rutile germania, N_{O} center, charge-neutral, 1 unpaired spin; r2SCAN + T-matrix (remark: not checked against measurements; leaves out scattering by the defect's spin or reorientation); lowest resonant phonon-scattering frequency, sharp or broad, from the scattering phase shifts: 11 THz
4H-SiC (P63mc), Mg on Si's site, 4H polytype, charge 0, C3v symmetry, local vibrational mode: the 2nd highest of 3, mostly of atoms other than the defect's Mg, 2-fold degenerate, in a phonon gap; PBEsol at r2SCAN's lattice (remark: its lab check passed, but had no case like this); ω_harm (96-site cell, 1 k-point): 645 cm-1
Mo thermal ALD on Mo(110) with Mo(CO)6 as the precursor and N2H4 as the co-reactant, doses: 10 Pa for 2 s then 100 Pa for 10 s, with 5 s purges; a mean-field microkinetic model on r2SCAN+rVV10//rev-vdW-DF2 (worse than guessing on published processes) (remark: this model missed its lab check; the model has no sink for the precursor's carbon, so any that stays limits growth; saturation is unsure, as dense layers rebuild the surface; unlimited, CVD-like growth from an endless supply of gas, with solid C favoured; not yet steady); net Mo gain per ALD cycle at a substrate temperature of 200 °C: 3.2 atoms/nm²
the reaction CH3CN* → CH2CN* + H* on Al/Co-terminated CoAl(110) precovered with 14.3 Al per nm², 0.91 nm² cell; optB88-vdW//rev-vdW-DF2 (remark: the same calculation in rev-vdW-DF2 missed its lab check on clean surfaces' barriers); barrier height from the adsorbed reactant to the transition state: 0.96 eV; reverse E_a relative to isolated adsorbed products: 1.36 eV; saddle-point energy with respect to the gaseous reactant: -0.48 eV; ΔE_TS relative to the clean surface (gas-phase reference for both): 0.09 eV
gaseous Co(acac)(CO), name: (acetylacetonato)(carbonyl)cobalt; PBE0-D3(BJ)//ωB97X-D3(BJ) (remark: not checked against measurements); vertical ionization energy: 7.61 eV; AIE: 7.03 eV; anion vertical electron detachment energy (VEDE): 1.07 eV
monoclinic zirconium dioxide (P21/c), As_{O} center, oxygen site having 3 zirconium neighbours, mean distance 2.09 Å, excess of spin-up over spin-down worth 0 μB at charge +3 and 1 μB at charge +2, charge +3 relaxed to a metastable form; r2SCAN (remark: it has rearranged away from the named sites; one charge is never the lowest (negative U)); mass-weighted displacement ΔQ between charge states +3 and +2: 4.89 amu^½ Å; maximum atomic displacement between charge states +3 and +2: 0.56 Å
dissociation of adsorbed Si3H8 into SiH3SiH2SiH2* and H* on the Co/Si-terminated (100) surface of CoSi at an EtCp precoverage of 1.9 nm⁻², slab cell with a surface area of 1.56 nm²; RPBE//rev-vdW-DF2 (remark: not checked against measurements; it may split as it lands); ΔE_rxn (species adsorbed separately): -0.52 eV
SiO2 (amorphous, 4.1 surface F per nm²), O atom (bonded to H and P; donating an H bond to O) of intact adsorbed BuPO3H2, adsorbate coverage of 0.69 per nm²; r2SCAN ΔSCF on r2SCAN+rVV10 geometries (remark: not checked against measurements; one small patch, and a learned potential made the glass; the surface is metastable, as it has a lower form); core-level O 1s binding-energy shift (relative to O bonded to H and P in gaseous BuPO3H2): 0.34 eV; initial-state part of the O 1s shift (relative to O bonded to H and P in gaseous BuPO3H2): 1.51 eV; final-state (screening) part of the O 1s shift (relative to O bonded to H and P in gaseous BuPO3H2): -1.17 eV
reaction IrCl(CO)3* → IrCl(CO)2* + CO* on Si-terminated IrSi(011) (axes b < a < c) precovered with 19.1 Ir per nm², slab cell with a surface area of 1.57 nm²; optB88-vdW//rev-vdW-DF2 (remark: the same calculation in rev-vdW-DF2 missed its lab check on clean surfaces' barriers; the clean surface's value is doubtful); ΔE_TS relative to the clean surface (gas-phase reference for both): -0.63 eV
germanium-I, O_{Ge} center, at the measured lattice, charge -1, C2v symmetry, local vibrational mode: the 2nd highest of 2; HSE06; ω_harm (64-site cell, 1 k-point): 317 cm-1
hexagonal gallium(III) nitride (GaN) (P63mc), beryllium on the gallium sublattice at a threading edge dislocation with b = 1/3⟨11-20⟩, Burgers vector 1/3⟨11-20⟩, line along [0001], glide plane (1-100), core structure: 8 ring, one defect per 10.4 Å of line; HSE06 on r2SCAN geometries (remark: not checked against measurements); equilibrium charge state q at the dislocation core for E_F = E_VBM + E_g/2: -1 e; equilibrium charge state q in the bulk for E_F = E_VBM + E_g/2: -1 e; charge transition level ε(0/-1) at the dislocation core, relative to the bulk VBM: 1.17 eV; (0/-1) transition level above the bulk valence band maximum for the defect in bulk material: 0.39 eV
the gas-phase reaction Pd(C5Me5)2 → Pd(C5Me5) + C5Me5; a collision-limit estimate on ωB97M-V//PBE0-D3(BJ) (remark: not checked against measurements; a ground state's spin is unsure); log10(k∞,max/s⁻¹) at 200 °C: -6.1; log10(k∞,max/s⁻¹) at 300 °C: -1.3; log10(k∞,max/s⁻¹) at 400 °C: 2.0
near-interfacial O_i defect in an a-La2O3/a-SiO2 stack, depth 4.8 Å in amorphous SiO2 measured from interface 2, bonds to 1 O and 1 Si in the 0 charge state and to 2 Si in the -2 state; HISS (remark: one site in one model; includes a wider rearrangement of the stack; the defect moves or rebonds away from this site; not converged with the cell's size; its depth differs with its charge; the same calculation in HSE06 missed its lab check); Fermi level above the amorphous La2O3 VBM at which charge states 0 and -2 have equal formation energy: 1.04 eV
amorphous Ga2O3 (a-Ga2O3), Ga atom (bonded to 4 O at 1.81 to 1.93 Å), undefected host, quenched structure no. 5; r2SCAN with semicore states (remark: such values missed their lab check; a learned potential made the glass); ⁷¹Ga C_Q: 32.9 MHz
TiN(111), with a full layer of NH in the places of the next N, C atom (bonded to 3 H and C; one of 2 alike) of intact adsorbed AlMe2(OiPr), coverage 1.08 per nm²; RPBE ΔSCF on r2SCAN+rVV10 geometries (remark: not checked against measurements; an idealized termination; the hole is probably overscreened in this small cell); core-level C 1s binding-energy shift (relative to C bonded to 3 H and C in gaseous AlMe2(OiPr), after adding the adsorbate-free surface's work function): -2.34 eV
WO(C6H6)* → WO* + C6H6* on W(110); harmonic transition-state theory on rev-vdW-DF2 (remark: this method missed its lab check on barriers); log10 of the site-normalized backward rate constant in s⁻¹ at unit coverages, 300 °C: 9.8
O-deficient site (V_O) with added Cl close to the a-HfO2/a-SiO2 interface, at a depth of 5.5 Å in amorphous HfO2 from interface 1; TASK (remark: one site in one model; one charge is only metastable; the glass itself may hold the carrier; the same calculation in HSE06 missed its lab check); Fermi level above the amorphous HfO2 VBM at which charge states +2 and +1 have equal formation energy: -0.09 eV
gas-phase dissociative ionization e⁻ + Nb(O)HEt2 → NbHEt2 + O⁺ + 2 e⁻; ωB97M-V//ωB97X-D3(BJ) (remark: not checked against measurements); thermodynamic energy threshold E_thr at 0 K: 21.43 eV
amorphous In-Ga-Zn-O (In:Ga:Zn = 1:3:6), Zn atom (bonded to 4 O at 1.88 to 2.04 Å), undefected host, quenched structure no. 5; r2SCAN with semicore states (remark: such values missed their lab check; a learned potential made the glass); C_Q(⁶⁷Zn): -21.5 MHz
amorphous Y2O3, reaction Y-O + NH3 → Y-NH2 + H-O of one molecule with one Y-O bond, at one 2.33 Å bond picked for a low product, with the attacked Y bonded to 7 O, and the leaving O to 4 Y at angles of 103°, 132° and 139° to the bond; PBE0-D3(BJ) on r2SCAN+rVV10 geometries (remark: a learned potential made the glass); theoretical E_g (Γ point, unreacted cell without the molecule): 6.05 eV; theoretical E_g (supercell, Γ, pre-reaction complex): 5.97 eV; theoretical electronic gap of the cell at k = 0 in the transition state (TS): 5.92 eV; theoretical Γ-point band gap of the product supercell: 6.04 eV
aqueous equilibrium [Au(H2O)2]⁺ + C10H12N2O8⁴⁻ ⇌ [Au(C10H13N2O8)(OH)]³⁻ + H2O, ligand, in any protonation state: ethylenediaminetetraacetate; r2SCAN-D4/SMD//B3LYP-D4 with no outer waters (remark: the same calculation in ωB97M-V/SMD missed its lab check; the method's mean absolute error on like measurements is 10.1 log units); log10 of the association constant at 25 °C: 25.0
HZO (HfZrO4) (P-1), Re_{Zr} center, atomically ordered alloy; DD-RSH-CAM (remark: spin-orbit coupling matters here, and is left out; less sure for a partly filled d or f shell); transition level ε(3+/2+) measured from the VBM: 1.76 eV; transition level ε(3+/2+) measured down from the CBM: 4.77 eV; transition level ε(2+/+) measured from the VBM: 2.32 eV; transition level ε(2+/+) measured down from the CBM: 4.20 eV; transition level ε(+/0) measured from the VBM: 3.36 eV; transition level ε(+/0) measured down from the CBM: 3.17 eV
amorphous In-Ga-Zn oxide (In:Ga:Zn = 2:3:1), Ga atom (bonded to 4 O; 3.04 Å from the defect) at interstitial H (charge -1; as a hydroxyl; nearest metals Zn at 2.4 Å, Ga at 2.6 Å, In at 2.7 Å, In at 2.8 Å and Ga at 3.0 Å); HSE06 on r2SCAN geometries (remark: such values missed their lab check; a learned potential made the glass; it may ionize in a larger cell; metals trap two of the electrons, and in HSE06 such forms are almost never as stable as charge +1); ⁷¹Ga C_Q: 25.3 MHz
decomposition of NiCl2* to NiCl* + Cl* over silicon-terminated NiSi2(111) with preadsorbed nickel (15.6 atoms/nm²), slab cell with a surface area of 1.15 nm²; harmonic transition-state theory on RPBE//rev-vdW-DF2; log10 of the forward rate coefficient in s⁻¹ at 200 °C: 7.2; log10 of the forward rate coefficient in s⁻¹ at 300 °C: 8.1; log10 of the forward rate coefficient in s⁻¹ at 400 °C: 8.8; log10 of the site-normalized backward rate constant in s⁻¹ at unit coverages, 300 °C: 10.7; log10 of the reaction probability per incident gas molecule at 300 °C: 0.0
w-aluminum nitride, Be_{Al}–Li_{Al} complex, charge -1, spin 1, about C1 symmetry, nucleus: N with 1 Be at 1.78 Å, 2 Al at 1.89 to 1.91 Å and 1 Li at 2.18 Å, with the most spin; r2SCAN on HSE06 geometries; ¹⁴N quadrupole coupling constant e²qQ/h: 5.42 MHz; site spin magnetisation (Voronoi-cell integration): 0.743 electrons
Cs adatom on free-standing 1L 1H-TaS2 with one top-face S atom exchanged for O; RPBE on rev-vdW-DF2 geometries (remark: the same calculation in r2SCAN+rVV10 missed its lab check); E_ads at the most favorable site, referenced to the isolated atom, positive for binding: 3.38 eV; E_TS − E_free atom for penetration through the sheet: 5.28 eV; ΔE at the most stable site, relative to an adatom on the defect-free sheet: -0.25 eV; energy at the top of the pass-through path measured from the adatom state on the pristine monolayer: 8.40 eV
polar orthorhombic (Pca21) Hf0.5Zr0.5O2 with La on 6.25% of the cation sites and Ta on 6.25% of the cation sites, (001)-oriented film at 0% epitaxial strain, biaxial, one Hf14Zr14La2Ta2O64 special quasirandom structure, uniform switching through the Pbcm phase, oxygen ions passing through the cation planes; r2SCAN (remark: not checked against measurements); polarization switching barrier: 152.6 meV per formula unit; energy of the polarization-reversed state with respect to the starting state, for a fixed dopant arrangement: 0.3 meV per formula unit; half of the polarisation reversal 2P_s along the c-axis: 70.0 μC/cm²
monoclinic HfO2 (P21/c), In on Hf's site next to Ti on Hf's site, charge 0, spin 1/2, about C1 symmetry, nucleus: Ti with 7 O at 1.89 to 2.27 Å, part of the defect, 2.05 Å from the atom with the most spin; PBEsol on HSE06 geometries (remark: transition-metal guests' couplings missed their lab check; a lower, rearranged state exists; much of the isotropic part may be the PAW potential's error; the orbital term is left out, and may be large); A_iso(⁴⁷Ti): 2.37 MHz
A-type lanthana, Sn_{La} center, charge -2, spin 1/2, about C1 symmetry, nucleus: La with 7 O at 2.34 to 3.05 Å, 3.67 Å from the atom with the most spin; HSE06 (remark: this charge is never the stable one; the isotropic part lacks core polarization); ¹³⁹La isotropic hyperfine coupling constant: 23.6 MHz; anisotropic ¹³⁹La hyperfine coupling constant b (A∥ = a + 2b): 4.64 MHz
Co_2/ML-MoTe2 (ML = monolayer), lowest-energy structure found, unreacted with the surface; rev-vdW-DF2 (remark: the same calculation in r2SCAN+rVV10 missed its lab check; an atom lies within the surface; a much lower form may have been missed; rests on an intact structure that is metastable against reacting with the surface; a cluster changed between flat and heaped in this method; the flat form isn't level); E_form per atom (vs. bulk metal): 1.76 eV; average binding energy per atom of the supported cluster, free-atom reference (positive = bound): 3.41 eV
clean AlAs(001)-c(4×4)β, reaction AsH2C(CH3)3(g) → AsHC(CH3)3* + H* (dissociative adsorption) at the two atoms of one dimer (bare As and bare As), the dimer is the middle one of its block, 1.28 nm² cell; RPBE//r2SCAN+rVV10 (remark: not checked against measurements); precursor-state adsorption energy before reaction (negative = bound): 0.26 eV; energy of reaction from isolated reactants to product, at the best site identified: 0.17 eV
gaseous PdH(hfac)⁺, doublet, rearranged, cation of: (hexafluoroacetylacetonato)hydridopalladium; ωB97X-D3(BJ); stockholder (Hirshfeld) charge on Pd: 0.68 e; Hirshfeld spin population on the Pd atom: 0.90